Calculated properties

CoCu (Pmma) | LDA | magnetic moment per atom: 0.81 μB/atom